Computed values

We ran hybrid DFT (HSE06) on a film with its surfaces parallel to the (100) planes of ZrMo4 (roughly 7 Å in thickness, a {210} face of the cubic parent, outermost molybdenum substituted with niobium) and found that its theoretical electronic band gap is 0.00 eV.